YIr<sub>4</sub>Ge<sub>6</sub> (space group I-42m) by r2SCAN meta-GGA => average partial charge on yttrium by Bader partitioning 1.85 e, average partial charge on iridium by Bader partitioning -0.99 e, average partial charge on germanium by Bader partitioning 0.35 e
PbTiF<sub>5</sub> (space group C2/c) by r2SCAN+U => average partial charge on lead by Bader partitioning 1.66 e, average partial charge on titanium by Bader partitioning 2.22 e, average partial charge on fluorine by Bader partitioning -0.78 e
Li<sub>2</sub>PbGeTe<sub>4</sub> (space group Cm) by r2SCAN+rVV10 => average partial charge on lithium by Bader partitioning 0.88 e, average partial charge on lead by Bader partitioning 0.82 e, average partial charge on germanium by Bader partitioning 0.46 e, average partial charge on tellurium by Bader partitioning -0.76 e
Y<sub>3</sub>In<sub>2</sub>Al (space group P4/mmm) by r2SCAN meta-GGA => average partial charge on yttrium by Bader partitioning 1.38 e, average partial charge on indium by Bader partitioning -1.36 e, average partial charge on aluminum by Bader partitioning -1.41 e
Sc<sub>6</sub>SiP<sub>2</sub>Te<sub>3</sub> (space group C2/m) by r2SCAN meta-GGA => average partial charge on scandium by Bader partitioning 1.62 e, average partial charge on silicon by Bader partitioning -1.98 e, average partial charge on phosphorus by Bader partitioning -1.93 e, average partial charge on tellurium by Bader partitioning -1.30 e
CaPd<sub>10</sub>P<sub>3</sub> (space group Fm-3m) by r2SCAN meta-GGA => average partial charge on calcium by Bader partitioning 1.41 e, average partial charge on palladium by Bader partitioning -0.14 e, average partial charge on phosphorus by Bader partitioning 0.01 e
KNa<sub>2</sub>TaS<sub>4</sub> (space group Pmn2<sub>1</sub>) by r2SCAN+rVV10 => average partial charge on potassium by Bader partitioning 0.83 e, average partial charge on sodium by Bader partitioning 0.87 e, average partial charge on tantalum by Bader partitioning 2.10 e, average partial charge on sulfur by Bader partitioning -1.17 e
BaGeTe2 (space group C2/c) by r2SCAN+rVV10 => average partial charge on barium by Bader partitioning 1.40 e, average partial charge on germanium by Bader partitioning 0.45 e, average partial charge on tellurium by Bader partitioning -0.93 e
Ni3Zn (space group Cmmm) by r2SCAN meta-GGA => average partial charge on nickel by Bader partitioning -0.09 e, average partial charge on zinc by Bader partitioning 0.28 e
Nb2FeGe2 (space group C2/m) by r2SCAN meta-GGA => average partial charge on niobium by Bader partitioning 1.01 e, average partial charge on iron by Bader partitioning -0.21 e, average partial charge on germanium by Bader partitioning -0.90 e
NiZn<sub>4</sub> (space group I4/m) by r2SCAN meta-GGA => average partial charge on nickel by Bader partitioning -0.33 e, average partial charge on zinc by Bader partitioning 0.08 e
C<sub>8</sub>H<sub>9</sub>N<sub>3</sub>O<sub>3</sub> (space group P2<sub>1</sub>) by r2SCAN+rVV10 => average partial charge on carbon by Bader partitioning 0.21 e, average partial charge on hydrogen by Bader partitioning 0.21 e, average partial charge on oxygen by Bader partitioning -0.76 e, average partial charge on nitrogen by Bader partitioning -0.44 e